W4S3O5 [Cm], isolated sheet, 1 monolayer / optB88-vdW (remark: doubtful: it includes the strain energy of another functional's geometry) / E_f: -1.6 eV per atom
(010) TaW surface [P2/m], film thickness 20.4 Å / PET-OMat-S (machine-learned potential) / E_surf: 2.7 J/m^2
TiTaSiGe [Pmm2], neutral Ti-on-Ta antisite (Ti_Ta), pure-element reservoirs, 32-atom supercell / PET-OMat-S (machine-learned potential) / energy of formation: -0.7 eV
MnSnAs2O8 [C2/m] / PET-OMat-S (machine-learned potential) / G_H: 42.05 GPa / Hill Young's modulus E_H: 104.5 GPa
ordered In0.2Al0.8Sb [Cm], Ge substitutional on Sb (Ge_Sb) (site 2 of 5), sublattice concentration 1/15 / vdW-DF / calculated largest energy gap near the Fermi level: 1.063 eV / calculated energy gap between occupied and unoccupied states: 0.000 eV
Ge3BrI5 [P3m1], In substitutional on Ge (In_Ge) (site 2 of 3), 16.7% In doping / PBE (remark: doubtful) / net spin magnetisation per cell: 0.278 μB / max. atomic spin moment m_s: 0.082 μB
(111) fcc Ni surface, film thickness 6.0 Å / PBEsol / density of states within about 0.2 eV of the Fermi energy: 1.867 states/eV per atom / electron spin polarization in an energy window around E_F: -82.92 % / max. atomic spin moment m_s: 0.725 μB
B1 SrO, neutral Sr self-interstitial (Sr_i), Sr-rich limit, 32-atom supercell / PET-OMat-S (machine-learned potential) / energy of formation: 6.7 eV